DFT results

Co$_3$Ge$_2$S$_2$ (space group R$\bar{3}$m, no. 166) was studied in PET-OMat-S (machine-learned potential), where its wavenumber of the lowest-lying optical phonon at the Brillouin zone centre (negative if imaginary) equals -46.31 cm^-1.

Within SevenNet-0 (machine-learned potential), Ac$_2$HfN$_2$Se$_2$ (space group I4/mmm, no. 139) is found to have a wavenumber of the lowest-lying optical phonon at the Brillouin zone centre (negative if imaginary) of 54.78 cm^-1.

Ca2PtNiO6 (space group R-3) was studied in MACE-MPA-0 (machine-learned potential), where its wavenumber of the lowest-lying optical phonon at the Brillouin zone centre (negative if imaginary) equals -62.25 cm^-1.

Within PET-OMat-S (machine-learned potential), Fe$_2$MnNi$_4$ (space group Imm2, no. 44) is found to have a wavenumber of the lowest-lying optical phonon at the Brillouin zone centre (negative if imaginary) of 94.45 cm^-1.